DFT results

| formula | system | functional | remark | result |
|---|---|---|---|---|
| CuInP₂S₆-type AgBiP₂Se₆ monolayer | in a form with no polar shift, on its own relaxed lattice | DFT-LDA | not checked against measurements | energy relative to the polar phase 66.04 meV per 10-atom cell |
| amorphous gallium-zinc oxide (1:5 Ga:Zn) | O atom (bonded to 1 Ga and 3 Zn; 3.11 Å from the defect) at an O vacancy (charge +2; the missing O was bonded to 1 Ga and 3 Zn; nearest metals Zn at 2.3 Å, Zn at 2.4 Å, Zn at 2.5 Å, Ga at 3.1 Å and Zn at 3.4 Å) | LAK on r2SCAN geometries | such values missed their lab check; a learned potential made the glass; includes a lasting rearrangement of the glass | nuclear quadrupole coupling constant C_Q of ¹⁷O 2.08 MHz |
| reaction intermediate of Rh(CH₃)₃F₃ + Al(CH₃)₃ → Rh(CH₃)₄F₂ + Al(CH₃)₂F (ligand exchange, gas phase) | doublet, whose only reacting bonds are the old Rh-F and the new Al-F | PW6B95-D3(BJ)//ωB97X-D3(BJ) | not checked against measurements; a species has a lower, rearranged form | ΔH(298 K) relative to separated reactants -324.7 kJ/mol |
| In-Ga-Zn oxide (amorphous, 10:1:1 metal atomic ratio) | In atom (bonded to 6 O; 3.35 Å from the defect) at an O vacancy with one H 2.1 Å away (charge -1; as H on metal; the missing O was bonded to 3 In and 1 Zn; the metals nearest to the vacant site are In at 1.6 Å, In at 1.8 Å, Zn at 2.4 Å, In at 2.8 Å and In at 3.5 Å) | LAK on r2SCAN geometries | such values missed their lab check, which had only other elements; a learned potential made the glass; it may ionize in a larger cell; metals trap two of the electrons, and in HSE06 such forms are almost never as stable as charge +1 | ¹¹⁵In C_Q -235 MHz |